Computed values

HSE06 on r2SCAN+rVV10 geometries predicts that polar orthorhombic (Pca21) Hf0.5Zr0.5O2 with S on 6.25% of the anion sites (stress-free, one quasi-random Hf16Zr16O60S4 cell, uniform polarization reversal with the polar and spacer layers swapping roles) has a calculated band gap (at the transition state) of 3.87 eV.
HSE06 on r2SCAN+rVV10 geometries predicts that La,Si-codoped polar orthorhombic (Pca2_1) HfO2 with La on 12.5% and Si on 6.25% of the cation sites and compensating vacancies on 3.12% of the O sites (stress-free, one quasi-random Hf26La4Si2O62 cell) (remark: not checked against measurements) has a calculated band gap (counting any defect levels) of 5.78 eV.
HSE06 on r2SCAN+rVV10 geometries gives Cr:HfO2 in the antipolar Pbca phase, 12.5 cation% Cr, with compensating V_O on 3.12% of O sites (stress-free, one quasi-random Hf28Cr4O62 cell) (remark: not checked against measurements) a calculated band gap (counting any defect levels) of 4.28 eV.
HSE06 on r2SCAN+rVV10 geometries predicts that a bilayer of α-In2Se3-type Ga2Te3 (fourfold side up) on α-In2Se3-type Ga2Te3 (fourfold side down) in AbBcA CaBbC stacking (sites lettered from the bottom, anions in capitals) (remark: not checked against measurements; a layer's own planes slip at some shifts, so it may keep its form only by symmetry) has a calculated band gap of 0.49 eV.
DFT (r2SCAN) predicts that Hf0.5Zr0.5O2 with the monoclinic P21/c structure, N incorporated on 3.12% of anion sites, O-site vacancies (1.56%) providing charge compensation (clamped to the polar phase's (111) plane at +2% biaxial strain, in its own lowest orientation, one quasi-random Hf16Zr16O61N2 cell) (remark: not checked against measurements) has a calculated band gap (counting any defect levels) of 3.82 eV.
HSE06 on r2SCAN+rVV10 geometries gives Ca-substituted polar orthorhombic HfO2 with Ca on 6.25% of cation sites and 3.12% of the O sites vacant to compensate it (clamped to the polar phase's (111) plane at +2% biaxial strain, in its own lowest orientation, one quasi-random Hf30Ca2O62 cell) (remark: not checked against measurements) a calculated band gap (counting any defect levels) of 5.21 eV.
HSE06 on r2SCAN+rVV10 geometries gives polar orthorhombic (Pca21) Hf0.5Zr0.5O2 with Ti on 12.5% of the cation sites (clamped to the polar phase's (001) plane at 0% biaxial strain, in its own lowest orientation, one quasi-random Hf14Zr14Ti4O64 cell) (remark: not checked against measurements) a calculated band gap (counting any defect levels) of 4.61 eV.
r2SCAN+rVV10 predicts that Ga-substituted polar orthorhombic Hf0.5Zr0.5O2 with Ga on 12.5% of cation sites and 3.12% of the O sites vacant to compensate it (clamped to the polar phase's (111) plane at -2% biaxial strain, in its own lowest orientation, one quasi-random Hf14Zr14Ga4O62 cell) (remark: not checked against measurements; the best-oriented polar phase is strongly distorted) has a calculated band gap (counting any defect levels) of 4.35 eV.
HSE06 on r2SCAN+rVV10 geometries predicts that selenium-substituted Zn0.67Mg0.33O in the wurtzite structure at an anion-site concentration of 8.33% (stress-free, one quasi-random Zn32Mg16O44Se4 cell, uniform polarization reversal through the layered hexagonal structure) has a calculated band gap (at the transition state) of 2.71 eV.
HSE06 on r2SCAN+rVV10 geometries gives polar orthorhombic (Pca21) ZrO2 with Sc on 12.5% of the cation sites and compensating vacancies on 3.12% of the O sites ((001) film at 0% biaxial strain, one quasi-random Zr28Sc4O62 cell, uniform polarization reversal through the tetragonal structure) a calculated band gap (at the transition state) of 5.39 eV.
HSE06 on r2SCAN+rVV10 geometries predicts that a CuScP2Se6 monolayer isostructural with monolayer CuInP2S6 (relaxed from a polar start, dipole pointing up) (remark: not checked against measurements; another form is lower than the polar one) has a calculated band gap of 2.42 eV.
HSE06 on r2SCAN+rVV10 geometries predicts that Mg,Mo-codoped polar orthorhombic ZrO2 (Pca2₁) with 3.12% Mg and 3.12% Mo on the cation sites (stress-free, one quasi-random Zr30MgMoO64 cell, uniform polarization reversal through the tetragonal structure) has a calculated band gap (at the transition state) of 3.44 eV.
r2SCAN+rVV10 predicts that a bilayer of GaSe-type GaInS2 (S-In-Ga-S from the bottom) on SnS2 in AbC AbbA stacking (sites lettered from the bottom, anions in capitals, strained to a common lattice) (remark: not checked against measurements) has a calculated band gap of 1.54 eV.
HSE06 on r2SCAN+rVV10 geometries gives the antipolar Pbca phase of ZrO2 with 3.12% cation-site La and 1.56% anion-site Cl substitution (stress-free, one quasi-random Zr31LaO63Cl cell) (remark: not checked against measurements) a calculated band gap (counting any defect levels) of 5.29 eV.
DFT (LDA) gives a parallel bilayer of H-WTe2 on ZrS2 in AbC BcB stacking (sites lettered from the bottom, anions in capitals, strained to a common lattice) (remark: not checked against measurements; rough, as the gap is nearly or fully closed; a negative gap means that bands overlap) a calculated band gap of -0.08 eV.
hybrid DFT (HSE06) predicts that monoclinic (P21/c) HfO2 with Na on 6.25% of the cation sites and compensating vacancies on 4.69% of the O sites (stress-free, one quasi-random Hf30Na2O61 cell) (remark: not checked against measurements) has a calculated band gap (counting any defect levels) of 5.28 eV.
HSE06 on r2SCAN+rVV10 geometries gives (Mg, Sb) co-doped anatase TiO2 (2 Mg_Ti + 4 Sb_Ti in 12 f.u.) (lowest arrangement found, stress-free, space group P-1) (remark: not checked against measurements) a calculated band gap of 4.64 eV.
DFT (LDA) gives the layered hexagonal polymorph of Al0.75Sc0.25N (kept unbuckled) containing 8.33% silicon in its cation sublattice and 8.33% carbon in its anion sublattice (stress-free, one quasi-random Al32Sc12Si4C4N44 cell) (remark: the same calculation in HSE06 missed its lab check) a calculated band gap (counting any defect levels) of 1.32 eV.
HSE06 on r2SCAN+rVV10 geometries predicts that polar orthorhombic (Pca21) Hf0.5Zr0.5O2 with La on 3.12% of the cation sites and P on 3.12% of the cation sites (stress-free, one quasi-random Hf15Zr15LaPO64 cell, lowest unconstrained path found for polarization reversal in 32 formula units) has a calculated band gap (at the transition state) of 5.40 eV.
hybrid DFT (HSE06) predicts that monoclinic (P21/c) HfO2 with Sc on 3.12% of the cation sites and P on 3.12% of the cation sites (stress-free, one quasi-random Hf30ScPO64 cell) (remark: not checked against measurements) has a calculated band gap (counting any defect levels) of 5.82 eV.
DFT (r2SCAN) predicts that antipolar orthorhombic (Pbca) ZrO2 with La on 6.25% of the cation sites and compensating vacancies on 1.56% of the O sites (clamped to the polar phase's (001) plane at -2% biaxial strain, in its own lowest orientation, one quasi-random Zr30La2O63 cell) (remark: not checked against measurements) has a calculated band gap (counting any defect levels) of 4.03 eV.
HSE06 on r2SCAN+rVV10 geometries gives layered hexagonal (held flat) GaN with Nd on 25% of the cation sites (stress-free, one quasi-random Ga36Nd12N48 cell) (remark: this method missed its lab check; 4f levels left out) a calculated band gap (counting any defect levels) of 1.98 eV.
HSE06 on r2SCAN+rVV10 geometries predicts that Mg,W-codoped polar orthorhombic HfO2 (Pca2₁) with 3.12% Mg and 3.12% W on the cation sites (stress-free, one quasi-random Hf30MgWO64 cell) (remark: not checked against measurements) has a calculated band gap (counting any defect levels) of 3.78 eV.
DFT-PBEsol predicts that NaCl-type GaN with 8.33% Be and 8.33% Si substitution on the cation sublattice (stress-free, one quasi-random Ga40Be4Si4N48 cell) (remark: the same calculation in HSE06 missed its lab check) has a calculated band gap (counting any defect levels) of 0.99 eV.
HSE06 on r2SCAN+rVV10 geometries predicts that polar orthorhombic (Pca21) Hf0.5Zr0.5O2 with Be on 3.12% of the cation sites and compensating vacancies on 1.56% of the O sites ((111) film at +2% biaxial strain, one quasi-random Zr16Hf15BeO63 cell, uniform polarization reversal with the polar and spacer layers swapping roles) (remark: another path to the same state is lower) has a calculated band gap (at the transition state) of 5.61 eV.
DFT (LDA) gives rock salt-type ZnO:Mn (25% of cations) (stress-free, one quasi-random Zn36Mn12O48 cell) (remark: the same calculation in HSE06 missed its lab check; a structure has almost no gap, so the k-mesh may be too coarse) a calculated band gap (counting any defect levels) of 0.00 eV.
DFT (r2SCAN) gives NaCl-type AlN with 16.7% In and 16.7% Y substitution on the cation sublattice (stress-free, one quasi-random Al32In8Y8N48 cell) (remark: the same calculation in HSE06 missed its lab check) a calculated band gap (counting any defect levels) of 2.88 eV.
HSE06 on r2SCAN+rVV10 geometries predicts that wurtzite AlN with Sr on 12.5% of the cation sites and Hf on 12.5% of the cation sites (stress-free, one quasi-random Al36Sr6Hf6N48 cell, uniform polarization reversal through the layered hexagonal structure) has a calculated band gap (at the transition state) of 2.78 eV.
DFT-PBEsol predicts that NaCl-type AlN with 12.5% Li and 12.5% P substitution on the cation sublattice (stress-free, one quasi-random Al36Li6P6N48 cell) (remark: the same calculation in HSE06 missed its lab check) has a calculated band gap (counting any defect levels) of 1.79 eV.
DFT (LDA) predicts that sphalerite-structure GaN:(Li,Hf) with 8.33 at.% Li and 16.7 at.% Hf relative to all cations (stress-free, one quasi-random Ga36Hf8Li4N48 cell) (remark: the same calculation in HSE06 missed its lab check) has a calculated band gap (counting any defect levels) of 0.73 eV.
DFT (r2SCAN) gives (Mg, Si) co-doped layered hexagonal GaN with 8.33% Mg and 8.33% Si on the cation sites, layers held flat (clamped to the wurtzite phase's (0001) plane at 0% biaxial strain, one quasi-random Ga40Mg4Si4N48 cell) (remark: the same calculation in HSE06 missed its lab check) a calculated band gap (counting any defect levels) of 2.20 eV.
HSE06 on r2SCAN+rVV10 geometries predicts that substoichiometric polar Pca2_1 Hf0.5Zr0.5O2 with uncompensated oxygen vacancies occupying 1.56% of the O sublattice ((111) film at -2% biaxial strain, one quasi-random Hf16Zr16O63 cell, uniform polarization reversal through the tetragonal structure) has a calculated band gap (at the transition state) of 2.35 eV.